HSE06 on r2SCAN+rVV10 geometries run on polar orthorhombic HfO2 (space group Pca2_1) with 3.12% of the cations replaced by Sc and 3.12% by V, stress-free, one Hf30ScVO64 SQS, homogeneous ferroelectric reversal along the tetragonal-mediated path finished: calculated E_gap (at the transition state) = 3.6 eV
PBEsol on HSE06 geometries run on m-ZrO2, zirconium-site ruthenium, charge 0, spin 1, about C1 symmetry, nucleus: O with 1 Ru at 1.89 Å and 2 Zr at 2.11 to 2.21 Å, 1.89 Å from the atom with the most spin finished: isotropic hyperfine parameter a for ¹⁷O = -3.13 MHz, A_dip(¹⁷O) (A∥ = A_iso + 2A_dip) = 7.56 MHz, ¹⁷O NQCC = -3.29 MHz, N↑ − N↓ in the atom's Voronoi cell = 0.194 electrons
r2SCAN+rVV10 run on polar orthorhombic (Pca21) Hf0.5Zr0.5O2 with Sr on 3.12% of the cation sites and compensating vacancies on 1.56% of the O sites, (111) film at +3% biaxial strain, one quasi-random Zr16Hf15SrO63 cell, uniform polarization reversal with oxygen crossing the cation planes, through Pbcm finished: mean anion shift relative to the cation sublattice = 0.798 angstrom, effective anion charge averaged over the switching path = -2.03 e
DFT (r2SCAN) run on C in Fd-3m, Ge on C's site next to O on C's site, charge -1, C1 symmetry, atom: the defect's O, with 1 C and 1 Ge as neighbours finished: on-site force constant along the stiffest axis (all other atoms fixed) = 72.3 eV/Å², middle eigenvalue of the on-site force-constant matrix with all other atoms held fixed = 29.4 eV/Å², lowest eigenvalue of the single-atom Hessian (all other atoms frozen) = 11.0 eV/Å²
PBEsol ΔSCF on r2SCAN+rVV10 geometries run on α-cristobalite SiO2 (101) with a trimethylsiloxy grafting density of 2.4 nm⁻² and a surface OH density of 2.4 nm⁻², C atom (in a molecule with no bond to the surface; bonded to 3 H and C; one of 4 alike) of intact adsorbed Si(OEt)4, adsorbed at a surface density of 0.61 × 10¹⁴ per cm² (remark: its lab check passed, but had no case like this; one of several forms of this termination) finished: C 1s binding energy (referenced to the vacuum level of the adsorbate-free surface, calibrated to one measured line) = 289.66 eV
optB88-vdW//rev-vdW-DF2 run on reaction Al(C2H5)2(Cp)* → Al(C2H5)2* + (Cp)* on Al/Ir-terminated IrAl(110) (remark: the same calculation in rev-vdW-DF2 missed its lab check; an adsorbate's ring lies on the surface, and has nearly left its metal) finished: activation barrier relative to the adsorbed reactant = 0.61 eV
harmonic transition-state theory on RPBE//rev-vdW-DF2 run on reaction Ti(N(CH3)2)4* → Ti(N(CH3)2)3* + N(CH3)2* on Si-terminated C54-TiSi2(111) precovered with 8.8 Si per nm², slab cell with a surface area of 1.82 nm² (remark: the barrier may be far too high, as the path may not begin at the reactant's lowest pose; the search may have missed a lower arrangement of the layer; the reactant is unbound in this method, so this means little) finished: log10(kf/s⁻¹) at 200 °C = 1.1, log10(kf/s⁻¹) at 300 °C = 3.0, log10(kf/s⁻¹) at 400 °C = 4.3
DFT (r2SCAN) run on substitutional Co on Ni sites at the (111) twin boundary of MnP-type NiSi, solute on the Ni site 1.3 Å away from the interface plane, boundary area of 1.14 nm² per solute atom (remark: not checked against measurements) finished: E_seg relative to a substitutional site in bulk NiSi (negative if bound) = 0.28 eV
DFT (r2SCAN) run on TiSi in Pnma, no. 62, vacancy-assisted palladium migration, on the Ti site, paired with a V_Ti, axes b < c < a finished: QTAIM charge of Pd in the ground-state configuration = -0.53 e, magnetic moment of Pd in the lowest-energy state = 0 μB, ΔV_rel (ground state) = -2.0 Å³, shortest Pd-Si distance in the lowest-energy state = 2.47 angstrom, shortest Pd-Ti distance in the lowest-energy state = 3.18 angstrom
rev-vdW-DF2 run on a bilayer of GaSe-type Ga2SSe (Se-Ga-Ga-S from the bottom) on SnS2 in AbC AccA stacking, sites lettered from the bottom, anions in capitals, strained to a common lattice (remark: not checked against measurements) finished: potential step (top vacuum minus bottom vacuum) = -110.8 mV, interlayer C-mode frequency (rigid-layer approximation) = 17.4 cm^-1, interlayer breathing mode of rigid layers = 30.4 cm^-1
RPBE run on BAs in F-43m, under a constant hydrostatic pressure of 4 GPa, in tension along [100], other stresses relaxed, stress and strain counted from the hydrostatic state finished: true axial stress σt under 1% tensile strain = 2.50 GPa, true axial stress σt under 2.5% tensile strain = 6.25 GPa, true axial stress σt under 5% tensile strain = 12.5 GPa, true axial stress σt under 7.5% tensile strain = 18.5 GPa, true axial stress σt under 10% tensile strain = 24.3 GPa, true axial stress σt under 12.5% tensile strain = 29.8 GPa
hybrid DFT (HSE06) run on HfZrO4 in Pc, no. 7, defect pair of hafnium-site tungsten and hafnium-site silicon, polar orthorhombic phase, Hf and Zr in alternate (001) planes, charge 0, spin 1, about C1 symmetry, nucleus: O with 1 W at 2.08 Å, 2 Zr at 2.15 to 2.23 Å and 1 Hf at 2.24 Å, 2.08 Å from the atom with the most spin finished: isotropic hyperfine parameter a for ¹⁷O = 1.57 MHz, A_dip(¹⁷O) (A∥ = A_iso + 2A_dip) = 1.99 MHz, N↑ − N↓ in the atom's Voronoi cell = 0.064 electrons, l = 1 component of the spin population in the atom's PAW sphere = 0.013 electrons
hybrid DFT (HSE06) run on CaF2 in Fm-3m, La on Ca's site next to a vacancy of F, in its lowest form at each charge (remark: not checked against measurements) finished: formation energy relative to the unstrained crystal at -1.5% hydrostatic volume strain, defect charge 0 = 106 meV, formation energy relative to the unstrained crystal at +1.5% hydrostatic volume strain, defect charge 0 = -104 meV, formation energy relative to the unstrained crystal at -2% biaxial strain in the (001) plane, most stable orientation, defect charge 0 = 203 meV, formation energy relative to the unstrained crystal at +2% biaxial strain in the (001) plane, most stable orientation, defect charge 0 = -209 meV, change in defect formation energy at -1% strain under uniaxial stress along [110] for charge state 0, most favorable orientation = 24 meV, change in defect formation energy at +1% strain under uniaxial stress along [110] for charge state 0, most favorable orientation = -30 meV
r2SCAN molecular dynamics run on H/Si0.5Ge0.5(100)-(2×1) at a coverage of 1 H per dimer atom, one impact of a neutral 25 eV Ar atom, 0° incidence (along the normal), aimed 0.1 Å from the top Si atom, passing an H 1.4 Å above the top at 0.50 Å and an Si at the top at 0.10 Å, slab temperature 0 K, depths from the uppermost host atom, positive into the slab (remark: one trajectory, not a mean) finished: distance from the projectile to the nearest atom at 1.2 fs = 2.98 angstrom, distance from the projectile to the nearest atom at 7.1 fs = 2.37 angstrom, distance from the projectile to the nearest atom at 13.1 fs = 1.84 angstrom, distance from the projectile to the nearest atom at 18.9 fs = 1.75 angstrom, distance from the projectile to the nearest atom at 25.5 fs = 1.92 angstrom, distance from the projectile to the nearest atom at 32.5 fs = 1.59 angstrom
HSE06 on r2SCAN geometries run on amorphous mixed oxide of indium, gallium and zinc in the atomic proportions 1:4:1, O atom (bonded to 3 Ga; 2.81 Å from the defect) at an O vacancy (charge +2; the missing O was bonded to 2 Ga and 1 Zn; nearest metals Ga at 1.9 Å, Zn at 2.1 Å, Ga at 2.6 Å, Ga at 3.4 Å and Ga at 3.4 Å) (remark: such values missed their lab check; a learned potential made the glass; includes a lasting rearrangement of the glass) finished: ¹⁷O C_Q = 6.08 MHz
hybrid DFT (HSE06) run on O vacancy near the amorphous ZrO2/amorphous SiO2 interface, 2.0 Å from interface 2 in a-ZrO2, coordinated by 3 Zr (remark: one site in one model; not converged with the cell's size; a lower structure may be missing; this method missed its lab check) finished: effective correlation energy U_eff at charge state +1 = -0.47 eV
DD-PBE0 on HSE06 geometries run on 4H-SiC in P63mc, no. 186, defect pair of carbon-site chlorine and silicon-site arsenic, 4H polytype, charge -1, spin 1/2, on the hexagonal site of C and the hexagonal site of Si, about C1 symmetry, nucleus: Si with 4 C at 1.88 to 1.89 Å, 2.66 Å from the atom with the most spin finished: N↑ − N↓ in the atom's Voronoi cell = 0.060 electrons
r2SCAN + T-matrix and Boltzmann transport run on corundum-type Ga2O3, copper at an interstitial site, charge state +1, free-carrier scattering neglected, defect concentration 1 × 10²⁰ cm⁻³ (remark: this method missed its lab check on dopants that give free carriers; the defect's scattering is probably a little low; rough, as an atom is too loosely held to be harmonic) finished: lattice thermal conductivity perpendicular to the c axis at 300 K = 13.2 W/m·K, phonon thermal conductivity parallel to the c-axis at T = 300 K = 14.0 W/m·K
RPBE//rev-vdW-DF2 run on the reaction Ir(acac)3(g) + 5/4 CH3OH(g) → Ir(s) + 4 CH3CHO(g) + 5/2 C2H4(g) + 13/4 CO(g), acac: acetylacetonate (remark: this method missed its lab check, putting depositions too far uphill) finished: ΔE_elec of reaction = 3.89 eV, thermodynamic driving force as ΔG of reaction at 200 °C, each gas at 1 bar = -2.95 eV, thermodynamic driving force as ΔG of reaction at 300 °C, each gas at 1 bar = -4.21 eV, thermodynamic driving force as ΔG of reaction at 400 °C, each gas at 1 bar = -5.46 eV
r2SCAN on r2SCAN+rVV10 geometries run on MgAl2O4 glass, reaction Al-O + HF → Al-F + H-O of one molecule with one Al-O bond, attack on Al with 5 O ligands, at one bond of length 1.84 Å selected for a low TS, leaving O attached to 2 Al and 1 Mg at 94° and 141° relative to the bond (remark: not checked against measurements; a learned potential made the glass; the search is unsure in glasses with a metal) finished: insertion energy of the intact molecule from the gas phase to a site beside the bond in the empty glass = -0.37 eV
PBEsol ΔSCF on r2SCAN+rVV10 geometries run on OH-terminated anatase TiO2(001) (4.7 terminal OH nm⁻²), surface Ti atom (bonded to 5 O, and to Cl of the adsorbate; 1.6 Å below the adsorbate-free surface's top heavy atom; one of 2 alike) beside intact adsorbed SiHCl3, adsorbed at a surface density of 0.78 × 10¹⁴ per cm² (remark: its lab check passed, but had no case like this; the real surface's full reconstruction is left out; less sure for a transition metal in a compound) finished: EB(Ti 2p3/2) − EB(substrate Ti 2p3/2) = -0.03 eV
DFT (r2SCAN) run on an O vacancy with added F near the interface of monoclinic HfO2(001) on amorphous SiO2, 0.2 Å into the monoclinic HfO2 from interface 1 (remark: one site in one model; the defect moves or rebonds away from this site; includes a wider rearrangement of the stack; its depth differs with its charge; not checked against measurements) finished: passivation reaction energy (negative if exothermic) exchanging atoms with F2 molecules (Fermi level at mid-gap of monoclinic HfO2) = -3.87 eV, passivation reaction energy (negative if exothermic) from HF, releasing 1/2 H2 (Fermi level at mid-gap of monoclinic HfO2) = -1.05 eV
HSE06-D3(BJ)//r2SCAN+rVV10 run on β-Si3N4(0001) with NH2 at 6.0 × 10¹⁴ cm⁻² and NH at 6.0 × 10¹⁴ cm⁻², reaction N-W(NtBu)2(NMe2)* + N2H4 → N-W(NtBu)2(NHNH2)* + HNMe2 (co-reactant's ligand exchange; following N-H* + W(NtBu)2(NMe2)2 → N-W(NtBu)2(NMe2)* + HNMe2; the grafted W is bonded to one NH of the surface), A_cell = 1.50 nm² finished: calculated electronic gap of the thin slab model with its surface states prior to the reaction step = 4.07 eV, pre-reaction HOMO level of the slab relative to E_vac = -4.93 eV, slab ε_LUMO referenced to the vacuum level (before reaction) = -0.86 eV, calculated E_LUMO − E_HOMO of the thin slab after the step (surface states counted, any volatile product removed) = 4.02 eV, post-reaction HOMO level of the slab relative to E_vac (any gaseous by-product removed) = -4.92 eV, energy of the slab's lowest unoccupied state relative to the vacuum level after reaction and removal of any gas-phase product = -0.91 eV
r2SCAN on r2SCAN+rVV10 geometries run on Si(111), with one H on each top Si atom, surface Si atom (bonded to H and 3 Si; 0.9 Å below the adsorbate-free surface's top heavy atom) beside reacted SOCl2 (split into ClOS (on Si) and Cl (on Si)), coverage 0.87 per nm² (remark: other products may be lower) finished: initial-state Bader charge of Si (no core hole) = 0.50 e, QTAIM charge of Si in the presence of the core hole, including the hole's charge = -0.85 e